Calculated properties

monoclinic SiP2O7 (P21/c) / DFT-HSE06 / high-frequency relative permittivity 2.55 / refractive index n 1.60 / Δn 0.006 / below-gap reflectance 0.053 / electronic polarizability α$_{e}$ 9.01 Å³ per formula unit
Pb$_{2}$Bi$_{2}$Se$_{5}$ (P$\bar{3}$m1, no. 164) / r2SCAN and r2SCAN+rVV10 / high-frequency relative permittivity 16.4 / lattice contribution to the static dielectric constant 60.6 / refractive index n 4.05 / Δn 0.549 / below-gap reflectance 0.365 / electronic polarizability α$_{e}$ 52.1 Å³ per formula unit
Na$_{2}$HPO$_{4}$ (P2$_{1}$/c, no. 14) / DFT-r2SCAN / high-frequency relative permittivity 2.28 / lattice contribution to the static dielectric constant 4.15 / refractive index n 1.51 / Δn 0.048 / below-gap reflectance 0.041 / electronic polarizability α$_{e}$ 6.43 Å³ per formula unit [lab value: Na2HPO4 (P21/m): refractive index 1.483 (at 589 nm, least principal value)]
ScInTeO6 (P-31c) / DFT-HSE06 / high-frequency relative permittivity 3.88 / refractive index n 1.97 / Δn 0.126 / below-gap reflectance 0.107 / electronic polarizability α$_{e}$ 12.7 Å³ per formula unit
VF5 (Pnma) / r2SCAN and r2SCAN+rVV10 / high-frequency relative permittivity 2.58 / lattice contribution to the static dielectric constant 9.01 / refractive index n 1.61 / Δn 0.077 / below-gap reflectance 0.054 / electronic polarizability α$_{e}$ 6.40 Å³ per formula unit
Ca$_{2}$In$_{2}$O$_{5}$ (Pnma, no. 62) / DFT-HSE06 / high-frequency relative permittivity 3.65 / refractive index n 1.91 / Δn 0.027 / below-gap reflectance 0.098 / electronic polarizability α$_{e}$ 14.3 Å³ per formula unit
SrZn(CO$_{3}$)$_{2}$ (R$\bar{3}$, no. 148) / DFT-HSE06 / high-frequency relative permittivity 2.75 / refractive index n 1.66 / Δn 0.182 / below-gap reflectance 0.061 / electronic polarizability α$_{e}$ 10.2 Å³ per formula unit
Ag$_{6}$TaNbS$_{8}$ (P$\bar{4}$m2, no. 115) / DFT-HSE06 / high-frequency relative permittivity 4.39 / refractive index n 2.10 / Δn 0.000 / below-gap reflectance 0.125 / electronic polarizability α$_{e}$ 54.8 Å³ per formula unit
Sr$_{2}$P$_{6}$O$_{17}$ (P2$_{1}$, no. 4) / DFT-HSE06 / high-frequency relative permittivity 2.46 / refractive index n 1.57 / Δn 0.007 / below-gap reflectance 0.049 / electronic polarizability α$_{e}$ 26.0 Å³ per formula unit
KCa4(BO3)3 (Ama2) / DFT-HSE06 / high-frequency relative permittivity 2.89 / refractive index n 1.70 / Δn 0.037 / below-gap reflectance 0.067 / electronic polarizability α$_{e}$ 18.2 Å³ per formula unit
VO$_{2}$ (Pbca, no. 61) / r2SCAN+U and HSE06 / high-frequency relative permittivity 6.53 / lattice contribution to the static dielectric constant 19.8 / refractive index n 2.55 / Δn 0.231 / below-gap reflectance 0.191 / electronic polarizability α$_{e}$ 4.76 Å³ per formula unit [lab value: VO2 (P21/c): electronic permittivity 9.7, refractive index 2.51 (at 630 nm)]
Al$_{5}$Sb$_{3}$Se$_{3}$ (Pmm2, no. 25) / r2SCAN and r2SCAN+rVV10 / high-frequency relative permittivity 7.40 / lattice contribution to the static dielectric constant 2.32 / refractive index n 2.72 / Δn 0.082 / below-gap reflectance 0.214 / electronic polarizability α$_{e}$ 50.0 Å³ per formula unit
Ba$_{4}$P$_{2}$Se (I4$_{1}$/amd, no. 141) / DFT-HSE06 / high-frequency relative permittivity 5.89 / refractive index n 2.43 / Δn 0.121 / below-gap reflectance 0.173 / electronic polarizability α$_{e}$ 40.0 Å³ per formula unit
AgGa$_{2}$AsSe$_{2}$ (I$\bar{4}$m2, no. 119) / r2SCAN and r2SCAN+rVV10 / high-frequency relative permittivity 9.35 / lattice contribution to the static dielectric constant 2.64 / refractive index n 3.06 / Δn 0.092 / below-gap reflectance 0.257 / electronic polarizability α$_{e}$ 25.2 Å³ per formula unit
Rb$_{2}$Hg$_{2}$PdCl$_{8}$ (C2/m, no. 12) / r2SCAN and r2SCAN+rVV10 / high-frequency relative permittivity 3.38 / lattice contribution to the static dielectric constant 4.31 / refractive index n 1.84 / Δn 0.170 / below-gap reflectance 0.087 / electronic polarizability α$_{e}$ 36.9 Å³ per formula unit
SrCu2TiS4 (I222) / DFT-r2SCAN (remark: has imaginary modes) / high-frequency relative permittivity 8.21 / refractive index n 2.86 / Δn 0.143 / below-gap reflectance 0.233 / electronic polarizability α$_{e}$ 28.7 Å³ per formula unit / ω$_{LO}$,max 444 1/cm